{"compound": "NbTa2W8", "space_group": "C2/m", "method": "PET-MAD-S 1.6 (machine-learned potential)", "remark": "without LO-TO splitting", "highest optical phonon frequency at Γ [cm⁻¹]": 222}
{"compound": "BaCrSe3", "space_group": "Pm-3m", "system": "on the lattice of BaMoSe3", "method": "DFT-PBEsol", "c44 [GPa]": 14.58, "maximum atom-resolved spin moment [Bohr magnetons]": 2.730, "Poisson's ratio (Voigt–Reuss–Hill average)": 0.419, "longitudinal sound speed in the polycrystalline material [km/s]": 3.327, "aggregate shear-wave velocity VS [km/s]": 1.241, "elastic Debye temperature θD [K]": 144.0}
{"compound": "rock-salt CaO", "method": "rev-vdW-DF2", "onset of the high-absorption region (α ≥ 10/μm) [eV]": 4.199, "reflectance (589 nm) [%]": 11.61, "refractive index n (λ = 589 nm)": 2.034, "imaginary part of the refractive index at 589 nm": 0.000, "refractive index n (λ = 193 nm)": 2.177, "imaginary part of the refractive index at 193 nm": 0.755, "measured": "refractive index 1.838 (cubic, at 589 nm, 298 K)"}
{"compound": "TiTaMo2O6", "space_group": "R3", "method": "DFT-PBEsol", "near-Fermi-level density of states (DOS, window half-width ≈ 0.2 eV) [states/eV per atom]": 0.697}
{"compound": "trigonal V6TeSe", "space_group": "P3", "method": "DFT (r2SCAN)", "ρ [g/cc]": 7.702, "average distance from each atom to its closest neighbor [angstrom]": 2.457, "lattice parameter along the a axis [angstrom]": 6.786, "c lattice constant [angstrom]": 8.307}
{"compound": "tetragonal V5Zn2Al", "space_group": "I4/mmm", "method": "DFT-PBEsol", "lowest q = 0 optical phonon frequency ν_opt (minus sign if imaginary) [cm⁻¹]": 139.5}
{"compound": "Nb11Ta", "space_group": "Cmmm", "system": "at 9 GPa", "method": "DFT (r2SCAN)", "V/N [Å³/atom]": 17.2}
{"compound": "AlZn2SbO6", "space_group": "R3", "method": "DFT-PBEsol", "c13 [GPa]": 124.0, "c33 [GPa]": 292.6, "c44 [GPa]": 88.09, "Poisson's ratio (Voigt–Reuss–Hill average)": 0.295, "longitudinal sound speed in the polycrystalline material [km/s]": 7.333, "aggregate shear-wave velocity VS [km/s]": 3.956}
{"compound": "FeIrZn4", "space_group": "C2/m", "method": "hybrid DFT (HSE06)", "calculated energy gap [eV]": 0.00}
{"compound": "hexagonal FeRh3", "space_group": "P63/mmc", "system": "at the lattice parameters of NbRh3", "method": "TM", "net spin moment [μ_B/atom]": 0.98}
{"compound": "TiSi", "space_group": "P4/mmm", "system": "on the lattice of TiAl", "method": "DFT-PBEsol", "remark": "doubtful", "near-Fermi-level density of states (DOS, window half-width ≈ 0.2 eV) [states/eV per atom]": 0.625}
{"compound": "trigonal InAl5P2As4", "space_group": "P3m1", "system": "(0001) biaxial strain, ε = -0.5%", "method": "hybrid DFT (HSE06)", "calculated lowest direct band-gap energy E_dir [eV]": 2.054, "median optical excitation energy [eV]": 5.419, "elastic strain energy [meV/atom]": 0.729, "mean biaxial stress (tension positive) [GPa]": -0.929}